At the r2SCAN level, Mn2PbS6 [No. 162] (remark: not the ground state) shows a density of states within about 0.2 eV of the Fermi level of 0.406 states/eV per atom, a spin polarisation near the Fermi level of 51.59 % and a largest spin moment on one atom of 2.966 μB.

At the vdW-DF-C09 level, Ga2In4PtLa [No. 123] shows a density of states within about 0.2 eV of the Fermi level of 0.299 states/eV per atom.

According to r2SCAN, FeCo5Pd [R3m] (-0.8% uniaxial strain along [11-20]) has a density of states within about 0.2 eV of the Fermi level of 0.839 states/eV per atom, a spin polarisation near the Fermi level of -67.37 % and a largest spin moment on one atom of 2.827 μB.

At the PBEsol level, AlAg5Co [No. 107] shows a density of states within about 0.2 eV of the Fermi level of 0.649 states/eV per atom, a spin polarisation near the Fermi level of -54.69 % and a largest spin moment on one atom of 1.751 μB.

At the r2SCAN level, RuTl2Cl2Br4 [No. 12] (-1.5% equibiaxial strain in (010)) shows a density of states within about 0.2 eV of the Fermi level of 0.172 states/eV per atom, a spin polarisation near the Fermi level of -99.65 %, a largest spin moment on one atom of 1.502 μB, an energy relative to the unstrained cell of 1.328 meV/atom and a mean in-plane stress, positive in tension of -0.406 GPa.

According to r2SCAN, IrLa2CaO6 [No. 148] has a density of states within about 0.2 eV of the Fermi level of 0.474 states/eV per atom, a spin polarisation near the Fermi level of -99.70 % and a largest spin moment on one atom of 0.541 μB.

At the PBEsol level, AgAlSe2 [I4/mcm] (on the lattice of NaAlSe2) shows a density of states within about 0.2 eV of the Fermi level of 0.048 states/eV per atom.

According to HSE06, Zn4Pt5Co [No. 123] (+0.5% equibiaxial strain in (001)) has a density of states within about 0.2 eV of the Fermi level of 0.206 states/eV per atom, a spin polarisation near the Fermi level of -5.10 % and a largest spin moment on one atom of 2.461 μB.

At the PBEsol level, TiHfGe [No. 129] (+3% equibiaxial strain in (110)) shows a density of states within about 0.2 eV of the Fermi level of 0.774 states/eV per atom, an energy relative to the unstrained cell of 28.19 meV/atom and a mean in-plane stress, positive in tension of 8.498 GPa.

According to WC, W3Ta [No. 71] (+3% (100) biaxial strain, out-of-plane dimension fixed) has a density of states within about 0.2 eV of the Fermi level of 0.414 states/eV per atom and a mean Fermi velocity of 7.102 10⁵ m/s.

According to r2SCAN, Ni2AgCuAl6 [P3m1] has a density of states within about 0.2 eV of the Fermi level of 0.189 states/eV per atom.

According to SOGGA, Mn3Cr2V [No. 123] (+1.12% [001]/[110] shear strain) has a density of states within about 0.2 eV of the Fermi level of 1.351 states/eV per atom.

According to HSE06, Sc2AsTe [No. 166] (uniaxial strain ε = +3% along [11-20]) has a density of states within about 0.2 eV of the Fermi level of 0.393 states/eV per atom, a mean Fermi velocity of 5.523 10⁵ m/s, an energy relative to the unstrained cell of 7.243 meV/atom and a uniaxial stress, positive in tension of 3.323 GPa.

According to MS-B86bl, TaPd2Al [P63/mmc] has a density of states within about 0.2 eV of the Fermi level of 0.600 states/eV per atom.

According to LDA, fluorite-type nickel disilicide (+1.5% equibiaxial strain in (001)) has a density of states within about 0.2 eV of the Fermi level of 0.292 states/eV per atom, a mean Fermi velocity of 6.650 10⁵ m/s, an energy relative to the unstrained cell of 2.162 meV/atom and a mean in-plane stress, positive in tension of 2.201 GPa.

At the PBEsol level, Zn3Pt2SrBa [No. 8] shows a density of states within about 0.2 eV of the Fermi level of 0.428 states/eV per atom.

According to HSEsol, IrSn2 [Fm-3m] (+1.6% biaxial strain in the (001) plane) has a density of states within about 0.2 eV of the Fermi level of 0.359 states/eV per atom and a mean Fermi velocity of 8.680 10⁵ m/s.

According to HSE06, Al2PtCo3Ir2 [No. 47] (-1% equibiaxial strain in (001)) has a density of states within about 0.2 eV of the Fermi level of 0.252 states/eV per atom, a spin polarisation near the Fermi level of -24.21 % and a largest spin moment on one atom of 2.146 μB.

At the r2SCAN level, dinickel boride (Ni2B) [No. 140] (uniaxial ε_[001] = +1%, ε⊥ = 0) shows a density of states within about 0.2 eV of the Fermi level of 0.581 states/eV per atom, an energy relative to the unstrained cell of 1.040 meV/atom and a uniaxial stress, positive in tension of 3.835 GPa.

At the PBEsol+SOC level, Fe6BSi2 [No. 189] shows a density of states within about 0.2 eV of the Fermi level of 0.574 states/eV per atom, a largest spin moment on one atom of 2.198 μB and a largest orbital moment on one atom, in size of 0.050 μB.

At the r2SCAN level, HfTa2SiC4 [R3m] (remark: doubtful: the average over energy may be far from the value at the Fermi level itself, and can even change the other way) shows a density of states within about 0.2 eV of the Fermi level of 0.168 states/eV per atom.

According to r2SCAN+rVV10, Pb3Co2 [No. 164] has a density of states within about 0.2 eV of the Fermi level of 0.705 states/eV per atom, a spin polarisation near the Fermi level of -30.15 % and a largest spin moment on one atom of 1.487 μB.

According to PBEsol, MnFe3Pd3Ni [Pmm2] (+2.4% biaxial strain in the (001) plane) (remark: doubtful: the average over energy may be far from the value at the Fermi level itself, and can even change the other way) has a density of states within about 0.2 eV of the Fermi level of 0.713 states/eV per atom.

At the HSE12s level, Sb2Ga2SSe5 [No. 164] (uniaxial ε_[11-20] = +1%, ε⊥ = 0) shows a density of states within about 0.2 eV of the Fermi level of 0.106 states/eV per atom.

At the HSE06 level, SnAlLiSc [No. 47] shows a density of states within about 0.2 eV of the Fermi level of 0.223 states/eV per atom, a mean Fermi velocity of 8.170 10⁵ m/s, a shear modulus (Hill average) of 54.94 GPa, a Young's modulus (Hill average) of 129.1 GPa, a Poisson's ratio (Hill average) of 0.175 and a longitudinal speed of sound in a polycrystal of 5.685 km/s.

According to mBEEF, CoCN2 [P63/mmc] has a density of states within about 0.2 eV of the Fermi level of 0.344 states/eV per atom.

According to PBEsol, InSH [No. 187] has a density of states within about 0.2 eV of the Fermi level of 0.308 states/eV per atom, a mean Fermi velocity of 5.400 10⁵ m/s, an elastic constant C11 of 109.6 GPa, an elastic constant C12 of 101.3 GPa, an elastic constant C13 of 52.44 GPa and an elastic constant C33 of 170.3 GPa.

At the rev-vdW-DF2 level, ordered WGe0.5Sn1.5 [No. 8] (+6.75% [010]/[001] shear strain) shows a density of states within about 0.2 eV of the Fermi level of 0.301 states/eV per atom.

At the PBEsol+SOC level, MoZrSe2Te2 [No. 10] shows a density of states within about 0.2 eV of the Fermi level of 0.700 states/eV per atom and a largest spin moment on one atom of 0.000 μB.

At the WC level, Pd3Pt2Si4 [No. 156] shows a density of states within about 0.2 eV of the Fermi level of 0.411 states/eV per atom.

At the r2SCAN level, PtZr3Hf3Sb2 [No. 189] (+1% equibiaxial strain in (0001)) shows a density of states within about 0.2 eV of the Fermi level of 0.519 states/eV per atom, an energy relative to the unstrained cell of 3.183 meV/atom and a mean in-plane stress, positive in tension of 2.369 GPa.

According to mBEEF, In4Ni2Pt [No. 166] (uniaxial strain ε = +3% along [0001]) has a density of states within about 0.2 eV of the Fermi level of 0.501 states/eV per atom.